Within PBEsol, TiAl2 in Pmmn (-1.5% biaxial strain in the (001) plane) is found to have a density of states within about 0.2 eV of the Fermi level of 0.730 states/eV per atom, an energy relative to the unstrained cell of 4.806 meV/atom and a mean in-plane stress, positive in tension of -2.942 GPa.
Au3In2 in P-3m1 was studied in PBEsol, where its density of states within about 0.2 eV of the Fermi level equals 0.266 states/eV per atom.
CdO in Fm-3m (+1.6% biaxial strain in the (001) plane) was studied in r2SCAN, where its density of states within about 0.2 eV of the Fermi level equals 0.057 states/eV per atom, its energy relative to the unstrained cell equals 4.145 meV/atom and its mean in-plane stress, positive in tension equals 3.189 GPa.
Within HSEsol, Ti2Ir3CuSi4 in P-4m2 is found to have a density of states within about 0.2 eV of the Fermi level of 0.426 states/eV per atom.
TaIr3Al2 in P4/mmm (at 20 GPa) was studied in PBEsol, where its density of states within about 0.2 eV of the Fermi level equals 0.246 states/eV per atom.
RuZrWN2 in R3m was studied in revTPSS, where its density of states within about 0.2 eV of the Fermi level equals 0.441 states/eV per atom.
LiLaPd in P-62m was studied in WC, where its density of states within about 0.2 eV of the Fermi level equals 0.583 states/eV per atom.
Mo3Co2NiSi3 in P3m1 was studied in AM05, where its density of states within about 0.2 eV of the Fermi level equals 0.625 states/eV per atom.